First-principles data

[r²SCAN ΔSCF] low-density a-InGaZnO₄ (ρ = 5.24 g/cm³), O atom (neighbours Ga at 1.84 Å (which has 4 O), Ga at 1.89 Å (4 O), Zn at 2.01 Å (5 O); 2.53 Å from the defect) at an O vacancy holding one H (charge -1; as H on metal; the missing O was bonded to 2 In and 1 Ga; nearest metals In at 1.6 Å, In at 2.0 Å, In at 2.9 Å, In at 3.5 Å and Ga at 3.5 Å) (remark: not checked against measurements; a learned potential made the glass; metals trap two of the electrons, and in HSE06 such forms are almost never as stable as charge +1; without the cell's charged background, about 0.2 eV higher per unit of positive charge): core-level O 1s binding-energy shift (relative to its element's mean in the defect-free film) = 0.18 eV